At the LDA level, Ba₅Bi₂OSe (P4/mmm) shows a lowest photon energy hν with α ≥ 10 μm⁻¹ of 1.319 eV, a reflectance (589 nm) of 31.54 %, an optical constant n at 589 nm of 2.991, an Im(ñ) at 589 nm of 1.244, an optical constant n at 193 nm of 0.952 and an Im(ñ) at 193 nm of 1.590.

At the r²SCAN level, CaNbVO6 (Cm) (+1.5% shear strain between [010] and [100]) shows a lowest photon energy hν with α ≥ 10 μm⁻¹ of 3.070 eV, a reflectance (589 nm) of 17.08 %, an optical constant n at 589 nm of 2.409, an Im(ñ) at 589 nm of 0.000, an optical constant n at 193 nm of 2.028 and an Im(ñ) at 193 nm of 1.258.

According to HSEsol+SOC, CaZrPb₂O₆ (F4̄3m) has a lowest photon energy hν with α ≥ 10 μm⁻¹ of 4.646 eV, a reflectance (589 nm) of 15.09 %, an optical constant n at 589 nm of 2.271, an Im(ñ) at 589 nm of 0.000, an optical constant n at 193 nm of 2.194 and an Im(ñ) at 193 nm of 1.100.

At the evGW@r2SCAN level, AuCl₃ (gold(III) chloride) (P2₁/c) shows a lowest photon energy hν with α ≥ 10 μm⁻¹ of 4.267 eV, a reflectance (589 nm) of 12.08 %, an optical constant n at 589 nm of 2.066, an Im(ñ) at 589 nm of 0.000, an optical constant n at 193 nm of 2.862 and an Im(ñ) at 193 nm of 0.888.

According to TM, Se (selenium) (P1̄) (at 1 GPa) has a lowest photon energy hν with α ≥ 10 μm⁻¹ of 1.482 eV, a reflectance (589 nm) of 38.40 %, an optical constant n at 589 nm of 3.638, an Im(ñ) at 589 nm of 1.453, an optical constant n at 193 nm of 1.787 and an Im(ñ) at 193 nm of 1.279. When Se (amorphous, glassy) at ambient pressure is measured, the refractive index is 2.93 (at 589.3 nm).

According to LAK, Sr2GeO4 (I4/mmm) has a lowest photon energy hν with α ≥ 10 μm⁻¹ of 4.947 eV, a reflectance (589 nm) of 10.19 %, an optical constant n at 589 nm of 1.938, an Im(ñ) at 589 nm of 0.000, an optical constant n at 193 nm of 2.359 and an Im(ñ) at 193 nm of 0.374.

At the r²SCAN level, K₂PdO₂ (Cmc2₁) shows a lowest photon energy hν with α ≥ 10 μm⁻¹ of 3.775 eV, an optical constant n at 589 nm of 2.273, an optical constant n at 193 nm of 0.976 and an Im(ñ) at 193 nm of 0.990.

At the HSE06 level, Cs₂PbZn₂S₄ (C2/m) (biaxially strained by +0.8% in the (001) plane) shows a lowest photon energy hν with α ≥ 10 μm⁻¹ of 3.753 eV, a reflectance (589 nm) of 17.22 %, an optical constant n at 589 nm of 2.419, an Im(ñ) at 589 nm of 0.000, an optical constant n at 193 nm of 1.826 and an Im(ñ) at 193 nm of 1.446.